Calculated properties

GeSi2O6 [C222], uniaxial [010] strain of +3% by PBE => volume 15.0 Å³ per atom
Mo6SbS8 [R-3], +3% equibiaxial strain in (0001) by PBEsol => density of states within about 0.4 eV of the Fermi level 0.451 states/eV per atom, energy relative to the unstrained cell 13.72 meV/atom, mean in-plane stress, positive in tension 3.852 GPa